crystal & space group & case & theory & remark & result \\
\hline
4H-SiC & P6$_{3}$mc, hexagonal & Mg$_{\mathrm{Si}}$–Si$_{\mathrm{C}}$ complex, on the quasi-cubic site of C and the quasi-cubic site of Si, net spin 1 μB at charge +3 and 2 μB at charge +2 & HSE06 & it has rearranged away from the named sites; one charge is never the lowest (negative U) & generalized coordinate change ΔQ, charge states +3/+2 4.46 amu^½ Å; max. atomic displacement, +3/+2 0.78 Å \\
diamond cubic Si & - & C$_{\mathrm{Si}}$–Pt$_{\mathrm{Si}}$ complex, total magnetization (μB): 0 for q = 0, 1 for q = -1 & r²SCAN & - & generalized coordinate change ΔQ, charge states 0/-1 1.24 amu^½ Å; max. atomic displacement, 0/-1 0.07 Å \\
β-Ga$_{2}$O$_{3}$ & C2/m, monoclinic & point defect K$_{\mathrm{Ga}}$, Ga site with O coordination number 4 and average bond distance 1.84 Å, supercell moment 4 μB for charge +2, 3 μB for charge +1, metastable atomic arrangement for charge +1 & r²SCAN & the same atoms are lower as another defect; the spin is unsure; one charge would lose its carrier to a band & generalized coordinate change ΔQ, charge states +2/+1 2.45 amu^½ Å; max. atomic displacement, +2/+1 0.17 Å \\
sapphire (Al$_{2}$O$_{3}$) & - & point defect Ag$_{\mathrm{i}}$, total magnetization (μB): 2 for q = +3, 1 for q = +2 & r²SCAN & the same atoms are lower as another defect & generalized coordinate change ΔQ, charge states +3/+2 1.28 amu^½ Å; max. atomic displacement, +3/+2 0.13 Å \\